First-principles data

ωB97X-D3(BJ) run on the gas-phase ligand exchange Nb((CH3)3CN)(N(CH3)2)3 + AlH(CH3)2 → NbH((CH3)3CN)(N(CH3)2)2 + Al(N(CH3)2)(CH3)2 finished: distance between the Nb and N atoms of the reacting bond in the first reactant = 2.00 Å, Nb–N Mayer bond order in the first reactant (reacting bond) = 0.85, net charge on the Nb atom in reactant 1 by Hirshfeld partitioning = 0.78 e, d(Al–H) of the reacting bond in the second reactant = 1.59 Å, Mayer bond order (MBO) of the reactive Al–H bond in the second reactant = 0.94, Hirshfeld charge of the aluminum atom in the second reactant = 0.55 e
ωB97X-D3(BJ) run on the product complex of the gas-phase protolysis Nb((CH3)3CN)(N(CH3)2)3 + (CH3)3CNH2 → Nb((CH3)3CNH)((CH3)3CN)(N(CH3)2)2 + HN(CH3)2, singlet finished: niobium–nitrogen distance for the bond that the reaction cleaves = 2.52 Å, bond order (Mayer) of the Nb–N bond broken on going from reactants to products = 0.25, hydrogen–nitrogen distance for the bond that the reaction cleaves = 2.81 Å, bond order (Mayer) of the H–N bond broken on going from reactants to products = 0.00, niobium–nitrogen distance for the bond that the reaction forms = 2.06 Å, Mayer bond order of the Nb–N bond formed in the reaction = 0.88